DFT results

DFT-r2SCAN predicts that ordered Sn0.2Si0.8C (R3m) has a cell parameter a of 3.175 Å and a c-axis lattice parameter of 39.23 Å. rVV10 predicts that ordered W0.25Mo0.75Te2 (Pmm2) has a cell parameter a of 3.599 Å, a unit cell dimension b of 14.23 Å and a c-axis lattice parameter of 6.234 Å. DFT-PBEsol predicts that ordered Hg0.5Zn0.5Te (R3m) has a cell parameter a of 4.438 Å, a c-axis lattice parameter of 21.81 Å, a calculated density of 6.979 g cm⁻³, a mean nearest-neighbour distance of 2.674 Å and a separation of the closest pair of atoms of 2.619 Å. DFT-PBEsol predicts that stannite CdCu2Se4Sn (I-42m) has a cell parameter a of 5.815 Å and a c-axis lattice parameter of 11.38 Å. Experimentally, it has a = 5.826 Å (tetragonal). DFT-PBE gives ordered Sn0.5Si0.5O2 (Cmmm) a cell parameter a of 6.328 Å, a unit cell dimension b of 6.506 Å, a c-axis lattice parameter of 2.979 Å, a calculated density of 5.708 g cm⁻³, a mean nearest-neighbour distance of 1.854 Å and an average distance from Sn to its 6 nearest neighbors of 2.059 Å. DFT-r2SCAN gives an In_Ga center in F4GaK (I-4m2) (1/5 substitution) a cell parameter a of 7.494 Å, a c-axis lattice parameter of 3.397 Å, a ⟨dNN⟩ (dopant site, 4-fold coordination) of 2.001 Å and a ΔV_atom/V_atom of 1.953 %. DFT-PBEsol gives ordered Sn0.25Ge0.5625Si0.1875 (P3m1) a cell parameter a of 4.131 Å and a c-axis lattice parameter of 27.13 Å. DFT-PBE predicts that an In_Cd center (next to 4 S) in Cd2S2SeZn (Imm2) (x_In = 10%) has a cell parameter a of 4.135 Å, a unit cell dimension b of 4.161 Å, a c-axis lattice parameter of 17.80 Å, a ⟨dNN⟩ (dopant site, 4-fold coordination) of 2.569 Å and a ΔV_atom/V_atom of 1.349 %.